DFT results

A15 V3Ge, Mg_Ge defect, 1 in 8 / PET-OMat-S (machine-learned potential) / ΔE_sub: 3.26 eV
Pb3Sn2S4Se (space group C2), Bi substituting for Pb (site 3 of 3), 1 in 15 / DFT-HSE06 (remark: doubtful: it includes the strain energy of another functional's geometry) / ΔE_sub: 0.97 eV
Ga2Sc5Si (space group Fmmm), Nb_Sc defect (11-fold site), 1 in 20 / rev-vdW-DF2 (remark: doubtful: it includes the strain energy of another functional's geometry) / ΔE_sub: 0.79 eV
SnHfS2Te2 (space group Cm), Se_Te defect (site 3 of 3), 1 in 12 / DFT-PBEsol / ΔE_sub: -0.66 eV
In3Te4 (space group R-3m), Al_In defect (site 1 of 2), 1 in 12 / vdW-DF-C09 (remark: doubtful: it includes the strain energy of another functional's geometry) / ΔE_sub: -0.17 eV
indium(II) telluride (space group Fm-3m), Lu_In defect, 1 in 16 / DFT-HSE06 / ΔE_sub: -2.39 eV
In2CuAsSe2 (space group I-4m2), Sb_Se defect, 1 in 10 / DFT (LDA) (remark: doubtful: it includes the strain energy of another functional's geometry) / ΔE_sub: 1.37 eV
ordered ZnSnP0.5Sb1.5 (space group C2), Cu_Zn defect, 1 in 8 / DFT-r2SCAN / ΔE_sub: 0.65 eV
BiAgBa (space group P6_3/mmc), Cs_Ba defect, 1 in 8 / WC / ΔE_sub: 1.78 eV
BiSrAs (space group C2/c), Eu_Sr defect, 1 in 10 / DFT-r2SCAN / ΔE_sub: -0.17 eV
ZnCaBaS3 (space group Cmcm), Cd_Zn defect, 1 in 6 / DFT-r2SCAN / ΔE_sub: 0.53 eV
GaZn2AgO4 (space group I-42m), Mg_Ag defect, 1 in 4 / DFT-r2SCAN / ΔE_sub: -3.94 eV
MoZr2HfN4 (space group P3m1), C_N defect (next to 3 Hf and 3 Mo), 1 in 16 / GAM / ΔE_sub: 0.34 eV
purple gold (AuAl2), Zr_Al defect, 1 in 32 / r2SCAN+SOC (remark: doubtful) / ΔE_sub: 0.45 eV
Pb3O4 (space group P42/mbc), Fe substituting for Pb (3-fold site), 1 in 12 / vdW-DF-cx (remark: doubtful: it includes the strain energy of another functional's geometry) / ΔE_sub: 0.99 eV
Ag5IrCa6 (space group C2/m), Pd_Ag defect (next to 8 Ca), 1 in 15 / DFT-r2SCAN / ΔE_sub: -0.81 eV
titanium monoboride (space group Pnma), Br_B defect, 1 in 16 / DFT-r2SCAN / ΔE_sub: 3.72 eV
Heusler Fe2MnSi, Re_Mn defect, 1 in 8 / DFT-PBEsol / ΔE_sub: 1.09 eV
elemental silicon-III, Bi_Si defect, 1 in 64 / DFT-r2SCAN / ΔE_sub: 1.55 eV
1T-platinum(IV) selenide (space group P-3m1), Au_Pt defect, 1 in 9 / r2SCAN+D3(BJ) / ΔE_sub: 1.74 eV
Al3PdNb2 (space group P6_3/mmc), Ti_Nb defect, 1 in 12 / MS0 (remark: doubtful: it includes the strain energy of another functional's geometry) / ΔE_sub: 0.13 eV
Mg2C3 (space group Pnnm), Pb substituting for Mg, 1 in 16 / DFT-r2SCAN / ΔE_sub: 3.57 eV
potassium lanthanum sulfide (space group R-3m), Y_La defect, 1 in 7 / DFT-PBEsol / ΔE_sub: 0.04 eV
Sn4Si4C3Ge5 (space group P1), Ga_Si defect (site 1 of 4), 1 in 8 / r2SCAN+SOC (remark: doubtful: it includes the strain energy of another functional's geometry) / ΔE_sub: -0.44 eV